AuNaPb(110) (Fmmm), slab thickness = 7.3 Å; optB88-vdW; density of states within about 0.2 eV of the Fermi level 0.414 states/eV per atom
Ba3CaZn2N4 (Amm2); DFT-PBE; mean distance from Ba to its 5 nearest neighbours 2.845 Å
chalcopyrite cadmium tin diphosphide(110), slab thickness = 8.3 Å; HSE06@PBE; theoretical smallest direct gap 1.739 eV; vs lab value: bulk CdSnP2 (I-42d): band gap = 1.14 eV
GaIn₂O₆Sc (R3), neutral Sc vacancy defect, 40-atom supercell; DFT-PBE; net spin moment of the cell 3 μB; largest spin moment on one atom 0.456 μB